DFT results

a-InGaZnO4 at a low density of 5.24 g/cm³, O atom (neighbours Zn at 1.92 Å (which has 4 O), Zn at 2.00 Å (4 O), In at 2.21 Å (5 O), In at 2.23 Å (6 O)), defect-free, quenched sample 5, 1 eV broadening, energy scale calibrated to ZnO's measured peak; LAK with a full core hole on r²SCAN geometries (remark: such values missed their lab check; a learned potential made the glass); onset of the O K-edge absorption (where the cross-section reaches 0.25 Mb) 532.17 eV; centroid of the O K-edge absorption (over 528 to 548 eV) 538.48 eV; peak energy of the O K-edge absorption (1st of 2 peaks) 533.9 eV; peak energy of the O K-edge absorption (2nd of 2 peaks) 538.7 eV
glassy HfOF2, reaction Hf(acac)2* + 2 F* → Hf vacancy + HfF2(acac)2(g) at a top Hf atom (originally bonded to 6 F), 1.39 nm² cell; ωB97M-V//r²SCAN+rVV10 (remark: not checked against measurements; a state may be metastable; one site of one small amorphous model); desorption energy of the etch product 3.55 eV
hydroxylated anatase TiO2(001), with 4.7 terminal OH per nm², surface O atom (bonded to H and Ti, and to B of the adsorbate; donating an H bond to O; 0.1 Å below the adsorbate-free surface's top heavy atom) beside intact adsorbed BF3, coverage 0.78 per nm²; HSE06 ΔSCF on r²SCAN+rVV10 geometries (remark: its lab check passed, but had no case like this; the real surface's full reconstruction is left out); core-level O 1s binding energy (from the vacuum level of the adsorbate-free surface, calibrated to one measured line) 537.49 eV; core-level O 1s binding-energy shift (relative to the substrate's own line) 1.74 eV
F-terminated m-HfO2(-111) (18.3 F nm⁻²), top Hf atom (originally bonded to 6 F; already out on the surface, 6.3 Å from its lattice site) carrying 2 OiPr (the surface has 2 F fewer), in a rebuilt form of the surface, 1.31 nm² cell; r²SCAN+rVV10 (remark: includes a rearrangement of the surface; the surface has many rebuilt forms, and lower ones may exist; the surface is metastable, as it has a lower form); Bader charge of the Hf atom 2.76 e; total Bader charge of the ligands -1.13 e; outward displacement of the Hf atom -1.26 Å; length of the Hf atom's shortest bond to the surface 2.11 Å; number of the Hf atom's remaining bonds to the surface 3